Relaxed structures from a DFT study of interstitial Au at the 30° Shockley partial in Si (Fd-3m)

They can include metastable forms and reference structures, such as a clean host or a free molecule. Learned potentials proposed many of the starting structures, and made any amorphous part.

The defect in the perfect supercell (AuSi576, charge -3), relaxed in r2SCAN:
577
Lattice="20.0042 -18.8602 0 20.0042 18.8602 0 0 0 15.3993" pbc="T T T"
Si 15.558 -13.356 -0.002
Si 24.425 -10.218 0.004
Si 26.636 -9.431 0.014
Si 26.664 -7.073 0
Si 28.88 -6.277 0.005
Si 28.893 -3.921 0.002
Si 35.567 -3.921 0.001
Si 31.106 -3.108 0.02
Si 31.112 -0.761 0.01
Si 37.787 -0.78 0
Si -0.001 0.002 0
Si 26.672 0.002 -0.001
Si 33.34 0.008 0.002
Si 26.673 2.36 0
Si 33.34 2.364 0.001
Si 15.562 3.137 0.001
Si 22.228 3.142 -0.001
Si 28.894 3.149 0.001
Si 35.563 3.148 -0.001
Si 15.563 5.492 0.002
Si 22.228 5.5 0
Si 28.895 5.505 0
Si 11.108 6.269 0.003
Si 17.783 6.285 0.001
Si 24.45 6.287 0
Si 31.117 6.29 -0.001
Si 11.093 8.616 0.023
Si 17.792 8.642 0.004
Si 24.452 8.645 0
Si 20.011 9.428 0.004
Si 26.673 9.433 -0.001
Si 13.359 11.818 0.03
Si 20.004 11.786 0.001
Si 26.672 11.79 -0.001
Si 15.576 12.585 0.009
Si 22.226 12.573 0
Si 22.225 14.931 -0.001
Si 17.782 15.723 -0.001
Si 13.403 9.383 0.103
Si 18.89 -15.717 1.923
Si 18.889 -13.36 1.923
Si 25.558 -13.36 1.92
Si 14.446 -12.571 1.923
Si 21.111 -12.575 1.922
Si 14.445 -10.214 1.922
Si 21.103 -10.218 1.924
Si 27.775 -10.216 1.922
Si 10.003 -9.428 1.922
Si 16.667 -9.43 1.921
Si 23.321 -9.431 1.928
Si 29.997 -9.434 1.932
Si 10.002 -7.071 1.922
Si 16.669 -7.073 1.92
Si 23.332 -7.073 1.923
Si 30.008 -7.074 1.918
Si 12.224 -6.285 1.921
Si 18.892 -6.289 1.92
Si 25.554 -6.288 1.924
Si 32.23 -6.276 1.937
Si 5.556 -3.928 1.923
Si 12.225 -3.928 1.921
Si 18.893 -3.932 1.92
Si 25.561 -3.929 1.923
Si 32.226 -3.921 1.928
Si 7.779 -3.143 1.922
Si 14.447 -3.144 1.92
Si 21.115 -3.145 1.921
Si 27.783 -3.137 1.926
Si 34.45 -3.141 1.925
Si 1.111 -0.786 1.924
Si 7.779 -0.785 1.921
Si 14.448 -0.787 1.92
Si 21.116 -0.787 1.922
Si 27.782 -0.779 1.927
Si 34.45 -0.783 1.926
Si 3.333 0 1.923
Si 10.001 0 1.921
Si 16.672 -0.006 1.922
Si 23.338 -0.001 1.923
Si 30.001 0.017 1.933
Si 36.673 0.002 1.925
Si 3.332 2.357 1.922
Si 10.002 2.358 1.92
Si 16.674 2.35 1.924
Si 23.339 2.357 1.923
Si 30.002 2.371 1.93
Si 36.672 2.359 1.924
Si 5.554 3.142 1.921
Si 12.227 3.139 1.924
Si 18.894 3.141 1.924
Si 25.561 3.145 1.925
Si 32.228 3.149 1.926
Si 12.229 5.495 1.925
Si 18.896 5.499 1.925
Si 25.562 5.503 1.925
Si 32.228 5.505 1.925
Si 7.777 6.287 1.919
Si 14.46 6.256 1.939
Si 21.118 6.285 1.926
Si 27.784 6.291 1.924
Si 21.124 8.643 1.928
Si 27.785 8.648 1.923
Si 16.706 9.429 1.943
Si 23.344 9.431 1.926
Si 16.679 11.787 1.93
Si 23.339 11.788 1.925
Si 18.9 12.572 1.929
Si 25.561 12.575 1.924
Si 18.893 14.931 1.925
Si 21.115 15.717 1.925
Si 14.511 8.603 2.012
Si 20.002 -16.502 3.848
Si 22.223 -15.717 3.847
Si 15.555 -13.358 3.848
Si 22.223 -13.36 3.846
Si 17.777 -12.573 3.847
Si 24.446 -12.574 3.845
Si 11.112 -10.213 3.848
Si 17.773 -10.215 3.847
Si 24.442 -10.217 3.847
Si 13.333 -9.428 3.846
Si 19.993 -9.431 3.847
Si 26.666 -9.432 3.846
Si 13.333 -7.071 3.846
Si 20 -7.074 3.846
Si 26.672 -7.074 3.845
Si 8.89 -6.284 3.847
Si 15.556 -6.287 3.845
Si 22.223 -6.288 3.847
Si 28.897 -6.289 3.845
Si 8.89 -3.927 3.847
Si 15.558 -3.93 3.845
Si 22.226 -3.93 3.846
Si 28.896 -3.929 3.848
Si 35.563 -3.93 3.85
Si 4.444 -3.141 3.849
Si 11.112 -3.142 3.846
Si 17.782 -3.149 3.844
Si 24.449 -3.144 3.847
Si 4.445 -0.784 3.847
Si 11.113 -0.785 3.846
Si 17.784 -0.794 3.845
Si 24.45 -0.786 3.849
Si 37.784 -0.786 3.849
Si -0.003 0 3.848
Si 6.667 0.002 3.846
Si 13.337 -0.004 3.847
Si 20.006 -0.003 3.846
Si 6.667 2.359 3.846
Si 13.338 2.352 3.848
Si 20.007 2.354 3.847
Si 8.89 3.145 3.845
Si 22.229 3.141 3.848
Si 35.56 3.145 3.849
Si 8.891 5.502 3.844
Si 22.231 5.499 3.849
Si 11.116 6.285 3.845
Si 24.452 6.288 3.849
Si 31.116 6.291 3.849
Si 11.115 8.643 3.848
Si 24.457 8.646 3.849
Si 26.676 9.434 3.848
Si 26.673 11.791 3.848
Si 15.561 12.571 3.85
Si 22.227 14.932 3.85
Si 31.116 -3.137 3.851
Si 31.116 -0.779 3.852
Si 26.671 0.003 3.851
Si 33.339 0.003 3.851
Si 26.672 2.361 3.851
Si 33.339 2.36 3.85
Si 15.566 3.127 3.854
Si 28.891 3.153 3.853
Si 15.568 5.481 3.858
Si 28.893 5.509 3.851
Si 17.788 6.282 3.852
Si 17.805 8.641 3.861
Si 13.339 9.429 3.869
Si 20.023 9.429 3.858
Si 13.338 11.787 3.851
Si 20.012 11.787 3.853
Si 22.231 12.574 3.852
Si 17.78 15.716 3.85
Si 18.891 -15.717 5.772
Si 18.89 -13.36 5.771
Si 25.56 -13.359 5.77
Si 14.445 -12.572 5.772
Si 21.111 -12.575 5.77
Si 14.442 -10.215 5.772
Si 21.108 -10.217 5.77
Si 27.782 -10.216 5.77
Si 10.003 -9.427 5.773
Si 16.662 -9.43 5.771
Si 23.33 -9.432 5.77
Si 10.002 -7.07 5.772
Si 16.666 -7.073 5.77
Si 23.336 -7.074 5.77
Si 30.007 -7.074 5.772
Si 12.224 -6.286 5.771
Si 18.888 -6.289 5.77
Si 25.56 -6.288 5.771
Si 32.231 -6.289 5.774
Si 5.558 -3.927 5.773
Si 12.225 -3.929 5.771
Si 18.893 -3.933 5.77
Si 25.561 -3.93 5.772
Si 32.228 -3.928 5.775
Si 7.78 -3.142 5.772
Si 14.448 -3.147 5.77
Si 21.114 -3.145 5.771
Si 27.784 -3.144 5.774
Si 34.452 -3.143 5.775
Si 1.11 -0.786 5.773
Si 7.78 -0.784 5.771
Si 14.45 -0.791 5.771
Si 21.116 -0.787 5.772
Si 27.783 -0.784 5.774
Si 34.45 -0.785 5.775
Si 3.333 0 5.772
Si 10.002 0.001 5.771
Si 16.675 -0.014 5.771
Si 23.337 0 5.773
Si 30.004 0.007 5.775
Si 36.673 0 5.774
Si 16.679 2.338 5.772
Si 3.332 2.358 5.771
Si 10.002 2.359 5.77
Si 23.339 2.357 5.774
Si 30.003 2.364 5.775
Si 36.672 2.358 5.773
Si 5.555 3.144 5.77
Si 12.226 3.141 5.771
Si 18.896 3.138 5.773
Si 25.56 3.147 5.774
Si 32.227 3.146 5.775
Si 12.226 5.498 5.772
Si 18.9 5.496 5.774
Si 25.562 5.504 5.775
Si 32.227 5.503 5.774
Si 7.778 6.286 5.77
Si 14.45 6.28 5.774
Si 21.122 6.284 5.775
Si 27.783 6.294 5.775
Si 14.453 8.64 5.775
Si 21.137 8.642 5.776
Si 27.785 8.65 5.774
Si 10.004 9.429 5.771
Si 16.677 9.429 5.775
Si 23.353 9.431 5.776
Si 16.673 11.787 5.775
Si 23.345 11.789 5.775
Si 18.896 12.572 5.775
Si 25.565 12.576 5.774
Si 18.892 14.93 5.775
Si 21.115 15.717 5.774
Si 20.001 -16.503 7.697
Si 22.223 -15.717 7.696
Si 15.555 -13.358 7.697
Si 22.223 -13.359 7.695
Si 17.777 -12.573 7.696
Si 24.445 -12.574 7.694
Si 11.112 -10.212 7.698
Si 17.772 -10.216 7.693
Si 24.441 -10.217 7.692
Si 13.333 -9.428 7.697
Si 19.993 -9.431 7.692
Si 26.664 -9.431 7.693
Si 13.334 -7.071 7.696
Si 19.999 -7.074 7.693
Si 26.671 -7.074 7.697
Si 8.891 -6.284 7.698
Si 15.556 -6.287 7.696
Si 22.222 -6.287 7.693
Si 28.896 -6.289 7.699
Si 8.89 -3.927 7.697
Si 15.557 -3.93 7.696
Si 22.226 -3.93 7.696
Si 28.896 -3.93 7.699
Si 35.562 -3.93 7.701
Si 4.444 -3.142 7.698
Si 11.112 -3.142 7.696
Si 17.782 -3.149 7.696
Si 24.449 -3.144 7.697
Si 31.116 -3.137 7.699
Si 4.444 -0.784 7.697
Si 11.112 -0.785 7.695
Si 17.784 -0.794 7.697
Si 24.45 -0.786 7.697
Si 31.116 -0.779 7.698
Si 37.785 -0.786 7.699
Si -0.003 0 7.698
Si 6.667 0.002 7.696
Si 13.337 -0.004 7.694
Si 20.006 -0.003 7.697
Si 26.671 0.003 7.697
Si 33.339 0.002 7.699
Si 6.666 2.359 7.695
Si 13.338 2.351 7.693
Si 20.007 2.354 7.699
Si 26.672 2.361 7.698
Si 33.339 2.36 7.699
Si 8.889 3.144 7.695
Si 15.566 3.127 7.69
Si 22.229 3.141 7.699
Si 35.56 3.145 7.698
Si 28.892 3.153 7.697
Si 8.89 5.502 7.696
Si 15.568 5.481 7.688
Si 22.231 5.499 7.7
Si 28.893 5.509 7.698
Si 11.115 6.285 7.697
Si 17.787 6.282 7.696
Si 24.452 6.288 7.7
Si 31.116 6.291 7.699
Si 11.114 8.642 7.695
Si 17.802 8.641 7.691
Si 24.458 8.646 7.701
Si 13.337 9.428 7.682
Si 20.021 9.428 7.694
Si 26.677 9.434 7.701
Si 13.338 11.786 7.698
Si 20.011 11.787 7.698
Si 26.674 11.791 7.7
Si 15.56 12.571 7.701
Si 22.231 12.574 7.699
Si 22.227 14.932 7.699
Si 17.78 15.716 7.7
Si 14.503 8.603 9.545
Si 18.89 -15.717 9.621
Si 18.889 -13.36 9.62
Si 25.557 -13.36 9.619
Si 14.447 -12.571 9.622
Si 21.11 -12.575 9.619
Si 14.445 -10.214 9.621
Si 21.102 -10.218 9.614
Si 27.773 -10.217 9.617
Si 10.004 -9.428 9.624
Si 16.667 -9.43 9.621
Si 23.319 -9.432 9.611
Si 29.994 -9.435 9.609
Si 10.002 -7.071 9.623
Si 16.669 -7.073 9.62
Si 23.331 -7.073 9.617
Si 30.007 -7.074 9.626
Si 12.224 -6.285 9.622
Si 18.891 -6.289 9.62
Si 25.553 -6.289 9.618
Si 32.228 -6.276 9.613
Si 5.556 -3.928 9.623
Si 12.225 -3.928 9.621
Si 18.893 -3.932 9.621
Si 25.56 -3.929 9.621
Si 32.225 -3.921 9.623
Si 7.779 -3.143 9.622
Si 14.447 -3.144 9.621
Si 21.115 -3.145 9.621
Si 27.782 -3.137 9.621
Si 34.45 -3.142 9.626
Si 1.11 -0.786 9.623
Si 7.779 -0.786 9.62
Si 14.448 -0.787 9.621
Si 21.116 -0.787 9.622
Si 27.782 -0.779 9.621
Si 34.451 -0.783 9.624
Si 3.333 -0.001 9.622
Si 10.001 0 9.62
Si 16.671 -0.006 9.62
Si 23.338 -0.001 9.623
Si 30.002 0.017 9.617
Si 36.674 0.002 9.624
Si 16.673 2.35 9.62
Si 3.332 2.357 9.62
Si 10.001 2.358 9.621
Si 23.339 2.357 9.624
Si 30.003 2.371 9.62
Si 36.672 2.358 9.623
Si 5.553 3.142 9.62
Si 12.227 3.138 9.617
Si 18.894 3.141 9.622
Si 25.561 3.145 9.624
Si 32.229 3.148 9.623
Si 12.227 5.493 9.617
Si 18.895 5.498 9.623
Si 25.562 5.502 9.625
Si 32.228 5.505 9.623
Si 7.775 6.286 9.621
Si 14.458 6.256 9.607
Si 21.118 6.285 9.623
Si 27.784 6.29 9.625
Si 21.123 8.643 9.623
Si 27.786 8.647 9.625
Si 16.701 9.428 9.61
Si 23.344 9.431 9.624
Si 16.677 11.786 9.621
Si 23.34 11.788 9.624
Si 18.898 12.572 9.622
Si 25.562 12.575 9.624
Si 18.892 14.931 9.625
Si 21.115 15.716 9.623
Si 20.002 -16.501 11.547
Si 22.222 -15.718 11.545
Si 15.558 -13.356 11.547
Si 22.22 -13.361 11.543
Si 17.779 -12.572 11.546
Si 24.441 -12.576 11.543
Si 11.113 -10.213 11.548
Si 17.777 -10.215 11.545
Si 24.422 -10.218 11.534
Si 13.335 -9.428 11.547
Si 19.999 -9.431 11.544
Si 26.632 -9.431 11.525
Si 13.335 -7.071 11.546
Si 20.001 -7.074 11.545
Si 26.662 -7.073 11.542
Si 8.89 -6.284 11.548
Si 15.557 -6.286 11.546
Si 22.224 -6.288 11.545
Si 28.878 -6.276 11.538
Si 8.889 -3.927 11.547
Si 15.558 -3.929 11.545
Si 22.227 -3.93 11.546
Si 28.893 -3.921 11.545
Si 4.442 -3.144 11.548
Si 11.112 -3.141 11.546
Si 17.782 -3.146 11.545
Si 24.45 -3.144 11.547
Si 31.105 -3.109 11.531
Si 4.442 -0.787 11.547
Si 11.112 -0.784 11.545
Si 17.782 -0.789 11.546
Si 24.451 -0.787 11.548
Si 31.112 -0.762 11.541
Si 37.787 -0.781 11.548
Si -0.001 0.002 11.547
Si 6.664 -0.003 11.545
Si 13.336 0 11.545
Si 20.005 -0.002 11.547
Si 26.673 0.002 11.549
Si 33.34 0.008 11.548
Si 6.661 2.353 11.544
Si 13.336 2.357 11.545
Si 20.005 2.356 11.548
Si 26.673 2.359 11.549
Si 33.341 2.364 11.548
Si 8.883 3.139 11.546
Si 15.561 3.136 11.542
Si 22.228 3.142 11.548
Si 28.894 3.149 11.549
Si 35.563 3.148 11.548
Si 8.882 5.494 11.545
Si 15.563 5.491 11.544
Si 22.228 5.5 11.549
Si 28.895 5.505 11.549
Si 11.106 6.267 11.538
Si 17.783 6.284 11.547
Si 24.45 6.287 11.549
Si 31.117 6.29 11.549
Si 11.089 8.614 11.518
Si 17.791 8.642 11.546
Si 24.452 8.645 11.55
Si 13.395 9.386 11.455
Si 20.011 9.428 11.546
Si 26.673 9.433 11.549
Si 13.355 11.819 11.521
Si 20.004 11.786 11.55
Si 26.672 11.79 11.549
Si 15.573 12.584 11.543
Si 22.226 12.572 11.549
Si 22.225 14.93 11.548
Si 35.566 -3.921 11.551
Si 17.782 15.722 11.55
Si 18.896 -15.71 13.472
Si 18.894 -13.355 13.47
Si 25.542 -13.378 13.47
Si 14.447 -12.572 13.472
Si 21.115 -12.572 13.47
Si 27.656 -10.259 13.467
Si 14.447 -10.215 13.472
Si 21.11 -10.215 13.469
Si 29.864 -9.481 13.469
Si 10.003 -9.428 13.473
Si 16.668 -9.43 13.47
Si 23.33 -9.43 13.47
Si 10.002 -7.071 13.472
Si 16.669 -7.073 13.47
Si 23.335 -7.073 13.47
Si 29.965 -7.043 13.47
Si 12.225 -6.285 13.471
Si 18.891 -6.288 13.47
Si 25.558 -6.288 13.471
Si 32.231 -6.133 13.473
Si 5.556 -3.929 13.472
Si 12.225 -3.928 13.47
Si 18.893 -3.931 13.47
Si 25.562 -3.93 13.472
Si 32.228 -3.794 13.476
Si 7.778 -3.143 13.471
Si 14.447 -3.143 13.47
Si 21.115 -3.145 13.471
Si 27.784 -3.141 13.473
Si 34.474 -3.109 13.476
Si 1.107 -0.79 13.473
Si 7.778 -0.786 13.471
Si 14.448 -0.786 13.47
Si 21.116 -0.787 13.472
Si 27.783 -0.782 13.474
Si 34.462 -0.762 13.475
Si 3.328 -0.007 13.472
Si 10.001 0.001 13.47
Si 16.671 -0.002 13.471
Si 23.338 0 13.473
Si 30.005 0.009 13.475
Si 36.683 0.016 13.473
Si 3.324 2.348 13.47
Si 10.001 2.359 13.47
Si 16.671 2.355 13.472
Si 23.338 2.358 13.473
Si 30.004 2.364 13.475
Si 36.679 2.369 13.473
Si 5.544 3.129 13.47
Si 12.224 3.145 13.47
Si 18.893 3.142 13.473
Si 25.561 3.145 13.474
Si 32.229 3.146 13.474
Si 12.225 5.503 13.47
Si 18.893 5.501 13.474
Si 25.561 5.503 13.474
Si 32.229 5.503 13.473
Si 7.752 6.255 13.469
Si 14.458 6.267 13.473
Si 21.116 6.286 13.474
Si 27.784 6.29 13.474
Si 14.488 8.614 13.476
Si 21.118 8.644 13.475
Si 27.785 8.647 13.474
Si 16.691 9.425 13.475
Si 23.34 9.43 13.475
Au 12.199 10.24 13.486
Si 16.668 11.785 13.475
Si 23.338 11.788 13.474
Si 18.89 12.571 13.475
Si 25.561 12.575 13.473
Si 18.889 14.929 13.474
Si 21.112 15.714 13.473
Si 20.002 -16.501 15.397
Si 22.223 -15.718 15.396
Si 22.221 -13.36 15.397
Si 17.78 -12.572 15.396
Si 24.442 -12.576 15.396
Si 11.113 -10.213 15.397
Si 17.777 -10.215 15.396
Si 13.335 -9.428 15.396
Si 19.999 -9.431 15.395
Si 13.335 -7.071 15.396
Si 20.002 -7.074 15.394
Si 8.89 -6.284 15.397
Si 15.558 -6.286 15.395
Si 22.224 -6.288 15.395
Si 8.889 -3.927 15.396
Si 15.558 -3.929 15.395
Si 22.227 -3.93 15.395
Si 4.442 -3.144 15.398
Si 11.112 -3.141 15.395
Si 17.782 -3.145 15.395
Si 24.45 -3.144 15.396
Si 4.441 -0.788 15.397
Si 11.112 -0.784 15.395
Si 17.782 -0.788 15.395
Si 24.451 -0.786 15.397
Si 6.664 -0.002 15.396
Si 13.336 0.001 15.395
Si 20.005 -0.002 15.396
Si 6.662 2.354 15.395
Si 13.336 2.358 15.395
Si 20.005 2.356 15.397
Si 8.884 3.14 15.394
Si 8.883 5.495 15.394
